Simulation summary

silicon contacted by amorphous Ti0.50Si0.50 (wide sample 6) with Al in place of Si at site 3 of plane 2 (4 neighboring Si atoms) by HSE06+SOC -> bulk-to-site segregation energy -1.21 eV, n-SBH change 0.191 eV
substitutional B on Si site 1 of plane 2, with 4 Si nearest neighbors, in sample 2 of an amorphous Ni0.50Si0.50 contact to Si by r²SCAN (VASP, relaxed) -> bulk-to-site segregation energy -0.314 eV, n-SBH change 0.294 eV, extra volume due to the impurity atom -8.28 Å³
substitutional In on Si site 2 of plane 2, with 4 Si nearest neighbors, in sample 10 of an amorphous Ti0.50Si0.50 contact to Si by PET-MAD (a learned potential, unrelaxed) -> bulk-to-site segregation energy -0.27 eV
sample 4 of Si0.5Ge0.5 contacted by amorphous Ti0.33(Si,Ge)0.67 with the Si atom at site 1 of plane 5 (adjacent to 1 Ge and 3 Si) replaced by Sb by HSE06+SOC -> bulk-to-site segregation energy -0.229 eV, n-SBH change -0.974 eV
substitutional S on Si site 3 of plane 3, with 4 Si nearest neighbors, in sample 4 of an amorphous Hf0.50Si0.50 contact to Si by HSE06+SOC -> bulk-to-site segregation energy -1.21 eV, n-SBH change -0.491 eV
sample 9 of Si0.5Ge0.5 contacted by amorphous Ti0.50(Si,Ge)0.50 with the Si atom at site 1 of plane 3 (adjacent to 2 Ge and 2 Si) replaced by P by r²SCAN (VASP, relaxed) -> bulk-to-site segregation energy -0.238 eV, n-SBH change -0.370 eV, extra volume due to the impurity atom 6.61 Å³
In impurity occupying the Si site with 3 Ge and 2 Si neighbours on the film side of the interface between Si0.5Ge0.5 and amorphous Ti0.50(Si,Ge)0.50 (site 1, sample 15) by PET-MAD (a learned potential, unrelaxed) -> bulk-to-site segregation energy 0.335 eV
Se-doped a-Ti0.50Si0.50/Si contact (sample 10, dopant on Si site 4 in the film, coordination 5 Ti + 2 Si) by r²SCAN (VASP, relaxed) -> bulk-to-site segregation energy -1.93 eV, n-SBH change -0.00371 eV, extra volume due to the impurity atom -2.27 Å³
Sn for Ge in plane 1 (site 4, with 2 Ti and 2 Si as neighbours) at a contact of amorphous Ti0.50(Si,Ge)0.50 on Si0.5Ge0.5, wide sample 5 by r²SCAN (our DFT code, on VASP's structure) -> bulk-to-site segregation energy -0.409 eV, n-SBH change -0.0148 eV
sample 15 of silicon contacted by amorphous Ti0.50Si0.50 with the Si atom at site 4 of plane 2 (adjacent to 1 Ti and 4 Si) replaced by Ga by r²SCAN (our DFT code, on VASP's structure) -> bulk-to-site segregation energy -0.874 eV, n-SBH change 0.154 eV
substitutional As on Si site 4 of plane 4, with 4 Si nearest neighbors, in sample 14 of an amorphous Ti0.50Si0.50 contact to Si by HSE06+SOC -> bulk-to-site segregation energy -0.426 eV, n-SBH change -0.510 eV
sample 2 of Si0.5Ge0.5 contacted by amorphous Ti0.50(Si,Ge)0.50 with the Si atom at site 1 of plane 5 (adjacent to 2 Ge and 2 Si) replaced by As by r²SCAN (VASP, relaxed) -> bulk-to-site segregation energy -0.247 eV, n-SBH change -0.641 eV, extra volume due to the impurity atom 4.17 Å³
C_Si on the film side of the a-Ti0.50(Si,Ge)0.50/Si0.5Ge0.5 contact (wide sample 3, site 7, neighbors: 7 Ti + 2 Ge + 1 Si) by r²SCAN (VASP, relaxed) -> bulk-to-site segregation energy -0.969 eV, n-SBH change 0.0237 eV, extra volume due to the impurity atom -1.38 Å³
sample 1 of silicon contacted by amorphous Mo0.33Si0.67 with the Si atom at site 3 of plane 2 (adjacent to 1 Mo and 4 Si) replaced by Sb by HSE06+SOC -> bulk-to-site segregation energy -0.857 eV, n-SBH change 0.236 eV
aluminum dopant occupying germanium site 4 in atomic plane 3, surrounded by 1 Ti, 1 Ge and 3 Si atoms, in sample 4 of the interface between Si0.5Ge0.5 and amorphous Ti0.33(Si,Ge)0.67 by r²SCAN (VASP, relaxed) -> bulk-to-site segregation energy -0.544 eV, n-SBH change 0.501 eV, extra volume due to the impurity atom 1.37 Å³
Sn-doped a-Ti0.62Si0.38/Si contact (sample 2, dopant on Si site 7 in the film, coordination 7 Ti + 3 Si) by r²SCAN (VASP, relaxed, spin orbit: False) -> bulk-to-site segregation energy 0.989 eV, n-SBH change 0.00216 eV, extra volume due to the impurity atom 15.3 Å³
substitutional As on Si site 1 of plane 4, with 4 Si nearest neighbors, in sample 3 of an amorphous Pt0.50Si0.50 contact to Si by r²SCAN (VASP, relaxed) -> bulk-to-site segregation energy -0.691 eV, n-SBH change -0.911 eV, extra volume due to the impurity atom 2.75 Å³
sample 1 of Si0.5Ge0.5 contacted by amorphous Ti0.62(Si,Ge)0.38 with the Si atom at site 1 of plane 4 (adjacent to 2 Ge and 2 Si) replaced by Ga by HSE06+SOC -> bulk-to-site segregation energy -0.257 eV, n-SBH change 0.706 eV
substitutional P on Si site 1 of plane 5, with 4 Si nearest neighbors, in sample 1 of an amorphous Ti0.33Si0.67 contact to Si by r²SCAN (VASP, relaxed, k points: 6) -> bulk-to-site segregation energy -0.38 eV, n-SBH change -0.915 eV, extra volume due to the impurity atom -2.07 Å³
substitutional Sb on Si site 1 of plane 4, with 4 Si nearest neighbors, in sample 14 of an amorphous Ti0.50Si0.50 contact to Si by r²SCAN (VASP, relaxed, k points: 4, spin orbit: False) -> bulk-to-site segregation energy -0.361 eV, n-SBH change -0.442 eV, extra volume due to the impurity atom 4.64 Å³
boron substituted for germanium on the film side of the interface between amorphous Ti0.50(Si,Ge)0.50 and the Si0.5Ge0.5 substrate (sample 13, site 1, surrounded by 5 Ti and 1 Ge) by HSE06+SOC -> bulk-to-site segregation energy -0.252 eV, n-SBH change 0.152 eV
substitutional Sb on Si site 1 of plane 2, with 4 Si nearest neighbors, in sample 2 of an amorphous Y0.33Si0.67 contact to Si by r²SCAN (VASP, relaxed) -> bulk-to-site segregation energy -0.681 eV, n-SBH change -0.440 eV, extra volume due to the impurity atom 8.95 Å³
interstitial S in the amorphous film of an a-Ti0.50Si0.50/Si contact (site 1, 2 Ti and 3 Si neighbors, sample 11) by r²SCAN (VASP, relaxed) -> bulk-to-site segregation energy -2.22 eV, n-SBH change -0.0526 eV, extra volume due to the impurity atom 11.5 Å³
atom of sulfur inserted among 1 Ti, 2 Ge and 2 Si neighbours in a void of the amorphous Ti0.50(Si,Ge)0.50 contact film on Si0.5Ge0.5 (sample no. 5, site no. 2) by r²SCAN (VASP, relaxed) -> bulk-to-site segregation energy -3.12 eV, n-SBH change 0.0288 eV, extra volume due to the impurity atom 10.7 Å³